Task: estimate the DFT (PBEsol) result for Cs$_3$RbPb$_4$Br$_{12}$ [Pm].
Answer: hole conductivity effective mass (directional harmonic mean) 1.413 m_e, Voigt–Reuss–Hill shear modulus 7.20 GPa, Young's modulus (Voigt–Reuss–Hill average) 18.66 GPa, maximum phonon frequency at Γ (simulation cell) 146.5 cm^-1, formation energy referenced to the Pnma phases of CsPbBr$_3$ and RbPbBr$_3$ 0.053 meV per atom and Poisson's ratio (Hill) 0.297

Task: estimate the DFT (PBEsol) result for Cs2PbZn2O4 [C2/m].
Answer: hole conductivity effective mass (directional harmonic mean) 2.230 m_e

Task: estimate the GLLB-SC result for HgZn3S2Se2 [Pm].
Answer: hole conductivity effective mass (directional harmonic mean) 0.337 m_e

Task: estimate the vdW-DF result for ZnAlInO4 [Imma].
Answer: hole conductivity effective mass (directional harmonic mean) 1.934 m_e and formation energy referenced to the Fd$\bar{3}$m phases of ZnAl$_2$O$_4$ and ZnIn$_2$O$_4$ 71.72 meV per atom

Q: What does optB88-vdW give for ScTlSe$_2$ [P6$_3$/mmc]?
A: The hole conductivity effective mass (directional harmonic mean) is 0.262 m_e.

Q: What does MS-PBEl give for MgHfSe$_3$ [R$\bar{3}$]?
A: The hole conductivity effective mass (directional harmonic mean) is 0.420 m_e.

Q: What does DFT (LDA) give for LiHTe [Ama2]?
A: The hole conductivity effective mass (directional harmonic mean) is 0.525 m_e.

Q: What does DFT (r2SCAN) give for BaCaBeSb$_2$ [Cmc2$_1$]?
A: The hole conductivity effective mass (directional harmonic mean) is 0.313 m_e.

Task: estimate the DFT (r2SCAN) result for InB$_2$AlN$_4$ [I$\bar{4}$].
Answer: hole conductivity effective mass (directional harmonic mean) 1.255 m_e

Task: estimate the DFT (r2SCAN) result for LaAuOSe [P4/nmm].
Answer: hole conductivity effective mass (directional harmonic mean) 0.453 m_e

Q: What does DFT (LDA) give for RbScGeBr6 [P312]?
A: The hole conductivity effective mass (directional harmonic mean) is 2.699 m_e.

Task: estimate the HISS result for Mg$_2$Zn$_3$CdSe$_4$Te$_2$ [Cm].
Answer: hole conductivity effective mass (directional harmonic mean) 0.426 m_e and formation energy referenced to the P3m1 phases of MgZn$_2$Se$_2$Te and MgCd$_2$Se$_2$Te 2.544 meV per atom

Task: estimate the DFT (r2SCAN) result for ScZnPO [P4/nmm] (remark: doubtful).
Answer: hole conductivity effective mass (directional harmonic mean) 0.420 m_e

Task: estimate the r2SCAN+D3(BJ)-ATM+SOC result for Rb$_4$Au$_4$Se$_2$TeS [Imm2].
Answer: hole conductivity effective mass (directional harmonic mean) 0.770 m_e and formation energy referenced to the Amm2 phases of Rb$_2$Au$_2$SeTe and Rb$_2$Au$_2$SeS 1.608 meV per atom

Task: estimate the AK13 result for Ga$_3$Al$_2$As$_4$Sb [Cm].
Answer: hole conductivity effective mass (directional harmonic mean) 0.244 m_e

Task: estimate the DFT (PBEsol) result for RbCdYBr$_6$ [P312] (remark: doubtful: two programs disagree under PBEsol).
Answer: hole conductivity effective mass (directional harmonic mean) 3.357 m_e

Task: estimate the DFT (r2SCAN) result for YAuTe$_2$ [R$\bar{3}$m].
Answer: hole conductivity effective mass (directional harmonic mean) 0.326 m_e

Task: estimate the DFT (PBEsol) result for Cd$_2$Mg$_2$S$_3$Se [Amm2].
Answer: hole conductivity effective mass (directional harmonic mean) 0.445 m_e, Voigt–Reuss–Hill shear modulus 16.95 GPa, Young's modulus (Voigt–Reuss–Hill average) 46.23 GPa, Poisson's ratio (Hill) 0.363 and longitudinal wave speed c$_L$ in a polycrystal 4.552 km/s

Task: estimate the r2SCAN+SOC result for Na2CuSbS4 [I-42m] (remark: doubtful).
Answer: hole conductivity effective mass (directional harmonic mean) 0.992 m_e

Q: What does r2SCAN+SOC give for Rh4SbAs3Se4 [R3]?
A: The hole conductivity effective mass (directional harmonic mean) is 0.363 m_e and the formation energy referenced to the P213 phases of RhSbSe and RhAsSe is 20.60 meV per atom.

Q: What does DFT (PBEsol) give for Hg$_3$PbSe$_4$ [P$\bar{4}$3m]?
A: The hole conductivity effective mass (directional harmonic mean) is 1.435 m_e, the Voigt–Reuss–Hill shear modulus is 5.99 GPa, the Young's modulus (Voigt–Reuss–Hill average) is 17.21 GPa, the maximum phonon frequency at Γ (simulation cell) is 158.9 cm^-1, the formation energy referenced to the F$\bar{4}$3m phases of HgSe and PbSe is 29.25 meV per atom and the Poisson's ratio (Hill) is 0.437.

Q: What does DFT (PBEsol) give for Ba4Ge2SeS7 [P1] (remark: doubtful)?
A: The hole conductivity effective mass (directional harmonic mean) is 0.485 m_e.

Q: What does DFT (r2SCAN) give for Cs$_2$ThCl$_5$I [I4mm]?
A: The hole conductivity effective mass (directional harmonic mean) is 1.271 m_e and the maximum phonon frequency at Γ (simulation cell) is 291.8 cm^-1.

Task: estimate the LAK result for Ru$_4$As$_6$BiP [Cm] (remark: doubtful).
Answer: hole conductivity effective mass (directional harmonic mean) 0.299 m_e